Simulation summary

isolated neutral Sc–Kr diatomic system, lowest-energy electronic solution found, vs. two non-interacting atoms / scalar-relativistic r²SCAN (remark: not checked against measurements) / interaction energy at a separation of 0.6 Å: 763.7 eV / interaction energy at a separation of 0.7 Å: 476.7 eV / interaction energy at a separation of 0.8 Å: 309.8 eV / interaction energy at a separation of 0.9 Å: 203.3 eV / interaction energy at a separation of 1 Å: 134.0 eV / interaction energy at a separation of 1.1 Å: 91.27 eV
isolated neutral Mg–Kr diatomic system, lowest-energy electronic solution found, vs. two non-interacting atoms / scalar-relativistic PBE0 (remark: not checked against measurements) / interaction energy at a separation of 0.2 Å: 8257.1 eV / interaction energy at a separation of 0.25 Å: 5178.1 eV / interaction energy at a separation of 0.3 Å: 3386.6 eV / interaction energy at a separation of 0.35 Å: 2304.4 eV / interaction energy at a separation of 0.4 Å: 1632.1 eV / interaction energy at a separation of 0.45 Å: 1199.3 eV